1. PbFCl-type BaFI, -0.8% uniaxial strain parallel to [100]: PBE+D3 electron effective mass 0.46 m_e
2. PtAl7 (R-3m): EAM (force field) (remark: doubtful: it relaxed to a cell whose proportions differ from the given one's by over 8%; without LO-TO splitting) ω_max(Γ) 304 cm⁻¹